DFT results

SevenNet-0 (machine-learned potential) predicts that CdMnS2 (space group P3m1) (remark: not the ground state) has an atomic volume of 24.1 Å3/atom.
DFT (PBE) gives tetragonal Nb$_{2}$Se$_{5}$ (space group I4/mmm) (at 3 gigapascals) a density of states N(E) averaged over approximately E$_{F}$ ± 0.2 eV of 0.495 states/eV per atom.
DFT (PBEsol) predicts that triclinic Si$_{3}$CO$_{8}$ (space group P1) has a conduction-band effective mass of 0.59 m_e.
DFT (PBEsol) gives cubic K$_{2}$InGaCl$_{6}$ (space group Fm$\bar{3}$m) (in the K$_{2}$AuGaCl$_{6}$ lattice) (remark: doubtful) a density of states N(E) averaged over approximately E$_{F}$ ± 0.2 eV of 0.049 states/eV per atom.